Calculated properties

## Ba3Ti3O6(BO3)2 (P31m, no. 157)
DFT (r2SCAN) results
formation energy: -3.22 eV/atom

## K3Pb3BiO6 (R3)
DFT (r2SCAN) results
formation energy: -1.34 eV/atom

## Nb2CN (P-6m2, no. 187)
DFT (PBEsol) results
formation energy: -0.80 eV/atom

## Mg4CdIn (P4/mmm, no. 123)
DFT (r2SCAN) results
formation energy: -0.07 eV/atom

## RbLiO (Pnma)
r2SCAN+U results
formation energy: -1.57 eV/atom

## rocksalt CdS
DFT (r2SCAN) results
formation energy: -0.73 eV/atom
experiment: CdS (P63mc): formation enthalpy = -161.9 kJ/mol, or -0.839 eV/atom (single crystal, 298 K)

## La4As3 (I-43d, no. 220)
r2SCAN+rVV10 results
formation energy: -1.55 eV/atom

## KCu2S2 (C2/m, no. 12)
DFT (PBE) results
formation energy: -0.55 eV/atom

## RbTe9 (C2, no. 5), spin-unpolarized
r2SCAN+rVV10 results
formation energy: -0.11 eV/atom

## ZnSiSbAs (I212121, no. 24)
r2SCAN+rVV10 results
formation energy: 0.40 eV/atom

## YCuO3 (P63/mmc, no. 194)
r2SCAN+rVV10 results
formation energy: -2.28 eV/atom

## monoclinic ZrO2
vdW-DF3-opt2 results
formation energy: -3.67 eV/atom
experiment: formation enthalpy = -261.5 kcal/mol (monoclinic, 298 K)

## KTaSiS5 (P1, no. 1)
r2SCAN+rVV10 results
formation energy: -1.13 eV/atom

## CrSi2 (I4/mmm, no. 139)
DFT (PBEsol) results
formation energy: -0.48 eV/atom
experiment: CrSi2 (hexagonal, P6222): formation enthalpy = -100.5 kJ/mol (298 K)

## Au2O (Pn-3m)
DFT (r2SCAN) results
formation energy: 0.06 eV/atom

## ScAlN2 (P3m1, no. 156)
r2SCAN+rVV10 results
formation energy: -1.75 eV/atom

## MgAgGa (Pnma, no. 62)
DFT (r2SCAN) results
formation energy: -0.14 eV/atom

## Zn4SbPI2 (Pc, no. 7)
r2SCAN+rVV10 results
formation energy: -0.33 eV/atom

## NiAs-type MnSe
DFT (r2SCAN) results
formation energy: -0.93 eV/atom
experiment: MnSe (cubic, Fm-3m): formation enthalpy = -149 kJ/mol (298 K)

## Ti4RhAg (P4/mmm, no. 123)
DFT (r2SCAN) results
formation energy: -0.34 eV/atom

## SiBr2 (Pnma, no. 62)
optB86b-vdW results
formation energy: -0.60 eV/atom

## anhydrite (CaSO4) (Cmcm)
DFT (r2SCAN) results
formation energy: -2.39 eV/atom
experiment: formation enthalpy = -1434.5 kJ/mol (anhydrite, 298 K)

## Ti2Ir2ZnSn2 (I-42d, no. 122)
DFT (r2SCAN) results
formation energy: -0.63 eV/atom

## CaLa3H8 (Pm-3m, no. 221)
DFT (r2SCAN) results
formation energy: -0.70 eV/atom

## ThRhP (I41md)
DFT (r2SCAN) results
formation energy: -1.44 eV/atom

## TlLa2IO8 (C2/m)
DFT (r2SCAN) results
formation energy: -1.88 eV/atom

## ZnGa2 (P4/mmm, no. 123)
DFT (PBE) results
formation energy: 0.04 eV/atom

## CsAsO2 (P212121, no. 19)
r2SCAN+rVV10 results
formation energy: -1.66 eV/atom

## Rh2H3 (P-4m2)
DFT (r2SCAN) results
formation energy: 0.04 eV/atom

## GeS2 (Ibam, no. 72)
r2SCAN+rVV10 results
formation energy: -0.36 eV/atom
experiment: GeS2 (phase not stated): formation enthalpy = -125.4 kJ/mol (298 K)

## rhombohedral Bi2Te3
optB88-vdW results
formation energy: -0.22 eV/atom
experiment: formation enthalpy = -77.4 kJ/mol (298 K)

## Ba3BN2I3 (Pmm2, no. 25)
DFT (r2SCAN) results
formation energy: -1.52 eV/atom